Crystal, Space group, Theory, Result
In4Al5GaAs8Bi2, C2, r2SCAN, average distance from Al to its 4 nearest neighbors 2.552 angstrom; average distance from Ga to its 4 nearest neighbors 2.600 angstrom
GaAlCo4Zr4, C2/m, r2SCAN, average distance from Al to its 4 nearest neighbors 2.439 angstrom; average distance from Ga to its 4 nearest neighbors 2.448 angstrom
GaAl3Zn4Ag4Te12, P1, HSE06, average distance from Al to its 4 nearest neighbors 2.643 angstrom
Al3InP3Sb, Pm, r2SCAN, average distance from Al to its 4 nearest neighbors 2.466 angstrom
Ga3Al2P2As3, Cm, r2SCAN, average distance from Al to its 4 nearest neighbors 2.412 angstrom; average distance from Ga to its 4 nearest neighbors 2.424 angstrom
InAlGa2P3Sb, Pm, r2SCAN, average distance from Al to its 4 nearest neighbors 2.471 angstrom; average distance from Ga to its 4 nearest neighbors 2.485 angstrom
GaAlTe5, Cmc2_1, r2SCAN+rVV10, average distance from Al to its 4 nearest neighbors 2.657 angstrom
Sr6Al3GaAs8, P1, HSE06, average distance from Al to its 4 nearest neighbors 2.493 angstrom